At the r2SCAN+DMFT at 600 K with J = 0.95 eV and a fixed double counting level, Fe13Pt3 (space group #221) (j: 0.95, double counting: fixed, bands: r2scan, kelvin: 600) shows a sensitivity of the electrical resistivity to a factor-of-ten decrease in the assumed scattering rate of 8 %, a DMFT power factor in the paramagnetic state at 600 K of 0.0 μW/(cm K²) and an electronic contribution to the thermal conductivity of the paramagnetic phase at 600 K (DMFT) of 15.9 W/(m K).
At the r²SCAN level, ScRu4Ga3 (space group #229) (remark: the magnetic order is undecided) shows a net spin moment of 0.10 μB per atom.
At the r2SCAN's bands fitted to HSE06's (with spin-orbit coupling) level, Cu2GaAlSe4 (space group I-4) shows an E_CBM − E_VBM of the bands used (HSE06+SOC) of 1.78 eV.
According to r²SCAN, InTi4N3 (space group #194) has a resistivity–mean free path product of 45.7 10⁻¹⁶ Ω m², a resistivity × electron MFP, best axis of 37.3 10⁻¹⁶ Ω m², a ρλ figure of merit along the least favorable axis of 51.6 10⁻¹⁶ Ω m² and a spin polarization of the current (negative for minority spin) of 0.00 %.
At the r2SCAN+rVV10 level, CaIn(1 1 0) surface (space group #221) shows a specific surface energy of 0.81 J/m².
According to r2SCAN+rVV10, monoclinic germanium arsenide has a cell volume per atom of 23.6 A^3/atom.
According to r²SCAN, Sr2PdAl2 (space group #15) has a net spin moment of 0.00 μB per atom.
According to r²SCAN, NiSbO4 (space group #65) has a mass density of 6.48 g/cm³, an E_hull (compound itself excluded from the hull) of 79 meV/atom, an E_coh per atom of 4.38 eV/atom and a DOS at EF of 0.23 per eV per atom.
At the r2SCAN+rVV10 level, Ge2SeS (space group P21/m) shows an a-axis lattice thermal conductivity at 300 K (r2SCAN, phonon BTE) of 3.14 W/(m K), a κph(300 K) parallel to b from the Peierls–Boltzmann equation at the r²SCAN level of 8.37 W/(m K), a κL along c at 300 K (r2SCAN-BTE) of 1.25 W/(m K), a phonon mean free path at which the normalized cumulative κL reaches 0.5 (BTE with r2SCAN, T = 300 K) of 24.5 nm, a directionally averaged lattice thermal conductivity κl at 300 K for a monoisotopic composition (Peierls–Boltzmann equation, r2SCAN) of 4.44 W/(m K) and a four-phonon (4ph) share of scattering among the phonons responsible for heat transport at 300 K from the Peierls–Boltzmann equation in r2SCAN of 9.0 %.
At the r²SCAN level, Hf3ZrO8 (space group #1) shows a mass density of 9.00 g/cm³, an E_hull (compound itself excluded from the hull) of 0 meV/atom and an E_coh per atom of 7.75 eV/atom.
According to r2SCAN with independent particles and HSE06's gap, at long wavelengths, MgZn4S5 (space group P3m1) has an independent-particle birefringence Δn in the long-wavelength limit of 0.008 and an independent-particle refractive index in the long-wavelength limit of 2.22.
At the Boltzmann equation in r2SCAN, with Al's mass set to 54 level, AlSiCN (space group Pmn21) (temperature: 300, mass of: Al, mass: 54.0) shows a relative coherence contribution to the lattice thermal conductivity at 300 K (BTE, r2SCAN, one element's mass changed) of 0.04 %, a four-phonon scattering fraction for heat-carrying modes at 300 K from the Boltzmann transport equation with r2SCAN and an altered atomic mass for one element of 1.7 %, a phonon mean free path at 50% cumulative lattice thermal conductivity at 300 K (BTE, r2SCAN, one element's mass changed) of 504.4 nm, a r2SCAN phonon thermal conductivity in the a direction at 300 K from Boltzmann transport theory with one element's mass artificially altered of 205.12 W/(m K), a b-direction κph at 300 K from the Peierls–Boltzmann equation at the r²SCAN level, with one element assigned a different atomic mass of 149.75 W/(m K) and a phonon thermal conductivity in the c direction at 300 K from the BTE with r2SCAN force constants and one element assigned a different mass of 158.26 W/(m K).
At the r2SCAN+rVV10 with independent particles and HSE06's gap level, BaCu2O2 (space group #141) shows a polarization anisotropy of the absorption onset of 0.65 eV, a high-frequency dielectric constant ε∞ in the independent-particle approximation of 5.07, a maximum theoretical power conversion efficiency (PCE) of a solar absorber layer 500 nm thick of 7.1 % and a linear absorption coefficient at a wavelength of 589 nm of 0.00 per μm.
At the r2SCAN+rVV10 level, AuSi (space group Imma) shows a mass density of 9.57 g/cm³, an E_hull (compound itself excluded from the hull) of 120 meV/atom, an E_coh per atom of 4.20 eV/atom and a DOS at EF of 0.203 per eV per atom.
At the r2SCAN+rVV10 level, CsPrS2(10-12) surface (space group #194) shows a specific surface energy of 0.61 J/m².
At the r2SCAN+U level, Mn2Te3O8 (space group #15) shows a min ω_opt(Γ) of 51 cm-1.
According to r²SCAN, W3Mo (space group #225) has a cell volume per atom of 15.8 A^3/atom.
According to r²SCAN, Ni5Os2(2 2 1) surface (space group #15) (spin-unpolarized) has a specific surface energy of 2.70 J/m².
According to r2SCAN+rVV10, Cd4Te2SeS (space group #121) has a G of 14 GPa and a Young's modulus (Y) of 38 GPa.
According to strained cells' stresses (r2SCAN), MgZn2Se3 (space group #9) has a longitudinal modulus CL as entered in AMSET of 92 GPa.
According to r²SCAN, Ta2Nb2C3 (space group #166) has a mass density of 11.17 g/cm³, an E_coh per atom of 8.06 eV/atom and a DOS at EF of 0.23 per eV per atom.
At the vdW-DF-cx level, 1T-RhTe2 (space group P-3m1) shows an E_form of -0.38 eV/atom.
According to r2SCAN+rVV10, SrDy2O4 (space group #62) has an E_form of -3.71 eV/atom.
According to r²SCAN, ErCoC(1 0 1) surface (space group #131) has a work function Φ of 3.06 eV.
At the r2SCAN+rVV10 level, NaInSi2O6(1 1 0) surface (space group #15) shows a specific surface energy of 1.16 J/m².
At the r2SCAN+rVV10 level, PbHoCuSe3 (space group #62) shows a mass density of 7.89 g/cm³ and an E_hull (compound itself excluded from the hull) of -19 meV/atom. Experiment gives PbHoCuSe3 (orthorhombic) a density of 7.806 g/cm³ (X-ray).
According to r²SCAN, LaMg6In6 (space group #71) has a cell volume per atom of 24.0 A^3/atom.
At the r²SCAN level, MnNi6Ge (space group #123) shows a width of the photon-energy range with indefinite permittivity of 0.00 eV, a C*ab of 5, a color coordinate L* of 84, a CIE a* of -2, a CIELAB b* of 5 and a minimum ħω_p over polarizations of 4.62 eV.
According to Boltzmann equation in r2SCAN, kesterite CZGS (temperature: 300) has an average lattice thermal conductivity at 300 K from the Boltzmann transport equation with r2SCAN of 8.25 W/(m K), a worst-direction phonon thermal conductivity kph at 300 K (Boltzmann transport, r2SCAN) of 8.23 W/(m K), a ratio of κL in the most conductive direction to that in the least conductive at 300 K (Boltzmann transport, r²SCAN) of 1.00, a mean ratio of phonon line width to phonon frequency at 300 K (DFT-BTE, r2SCAN) of 2.85 % and a r2SCAN BTE coherent share of κ_lat at 300 K of 1.71 %.
At the r²SCAN level, Ca2Zr3O8 (space group #12) (remark: without LO-TO splitting) shows an ω_max(Γ) of 644 cm-1.
At the r²SCAN level, M-type holmium tantalate shows a G of 80 GPa and a Young's modulus (Y) of 207 GPa.
According to r²SCAN, Cu4AgSn (space group #216) has a mass density of 9.38 g/cm³, an E_hull (compound itself excluded from the hull) of 51 meV/atom, an E_coh per atom of 3.57 eV/atom and a DOS at EF of 0.39 per eV per atom.